Calculated properties

compound & space group & method & calculated VBM–CBM gap [eV] \\
\hline
CaNiP4O12 & C2/c & HSE06 & 6.11 \\